adsorbed MoO2(NH) on β-phase Mo2N(001) with a mixed Mo–N termination by rev-vdW-DF2 => shortest bond from adsorbate Mo to surface Mo 2.66 Å, shortest bond from adsorbate N to surface Mo 2.05 Å, shortest bond from adsorbate O to surface Mo 2.00 Å, Mo-N bond length within the adsorbate 1.93 Å, N-H bond length within the adsorbate 1.02 Å, longest Mo-O bond length within the adsorbate 1.85 Å
MoO((CH3)3CN)* on Mo(110) by rev-vdW-DF2 (remark: a ligand is bound by another atom than usual) => shortest bond from adsorbate Mo to surface Mo 2.41 Å, shortest bond from adsorbate N to surface Mo 2.09 Å, shortest bond from adsorbate O to surface Mo 2.10 Å, longest C-C bond length within the adsorbate 1.54 Å, Mo-C bond length within the adsorbate 2.49 Å, longest Mo-H bond length within the adsorbate 2.17 Å